Calculated properties

Within r2SCAN+rVV10 with HSE06 band edges, the hexagonal carbon(0001)/orthorhombic barium metasilicate (001) interface (remark: this method failed a lab check: a barrier's change between two metals on one substrate) is found to have an n-type Schottky barrier height of 4.35 eV and a p-type Schottky barrier height of 2.11 eV.
Within r2SCAN+rVV10, tetragonal tin(100) on hexagonal molybdenum monocarbide (10-10) is found to have a work of separation of 2.06 J m-2, a d_min (film–substrate) of 2.23 Å and a V_CPD of -1.27 eV.
Within r2SCAN+rVV10, Cu3Au(111) on B2O3(01−11) (trigonal boria structure) is found to have an interfacial separation of 2.51 Å.
Within r2SCAN+rVV10, rhombohedral NaTmS2(10-14) on orthorhombic lanthanum indate (100) is found to have a work of separation of 1.07 J m-2, a d_min (film–substrate) of 2.13 Å and a dipole potential step across the interface of 0.355 eV.
Within r2SCAN+rVV10 with HSE06 band edges, the cubic lanthanum monotelluride (100)/rhombohedral magnesium cyanamide (01-12) interface (remark: this method failed a lab check: a barrier's change between two metals on one substrate) is found to have an n-type Schottky barrier height of 0.852 eV and a p-type Schottky barrier height of 4.17 eV.
Within r2SCAN+rVV10, I-42d CuInSe2(110) on Fm-3m GeTe(110) is found to have a work of separation of 0.664 J m-2, a d_min (film–substrate) of 2.69 Å and a dipole potential step across the interface of 0.187 eV.
Within r2SCAN+rVV10, rhombohedral Pt3Te4(0001) on tetragonal Zr5Te4(100) is found to have a work of separation of 0.485 J m-2, a d_min (film–substrate) of 3.05 Å and a V_CPD of 1.28 eV.
Within r2SCAN+rVV10, trigonal nickel ditelluride (0001) on fcc platinum(111) is found to have a work of separation of 2.20 J m-2, a d_min (film–substrate) of 2.56 Å and a V_CPD of -1.17 eV.
Within r2SCAN+rVV10, orthorhombic Sr2PdO3(001) on rhombohedral alumina(0001) is found to have a work of separation of 2.28 J m-2, a d_min (film–substrate) of 1.79 Å and a dipole potential step across the interface of -2.54 eV.
Within r2SCAN+rVV10 with HSE06 band edges, a cubic aluminum antimonide (110)/cubic strontium oxide (100) heterostructure is found to have a valence band lineup (film measured from the substrate) of 2.90 eV and a conduction band lineup (film measured from the substrate) of -0.323 eV.
Within r2SCAN+rVV10, iridium(111)/lithiophosphate-structured lithium phosphate (010) is found to have an interfacial separation of 2.40 Å.
Within r2SCAN+rVV10 with HSE06 band edges, a rhombohedral RbHoO2(10-14)/tetragonal copper indium sulfide (101) heterostructure (remark: 4f levels left out) is found to have a valence band lineup (film measured from the substrate) of -0.306 eV and a conduction band lineup (film measured from the substrate) of 3.57 eV.